According to HSE06 hybrid DFT, the Ga<sub>i</sub>–B<sub>Ga</sub> center in wurtzite GaN [P6<sub>3</sub>mc, no. 186] (most stable configuration of each charge state) (remark: a charge isn't stable at this strain; not checked against measurements) has a transition level above the valence band top at +2% biaxial strain in the (001) plane (+1/0) of 3.004 eV.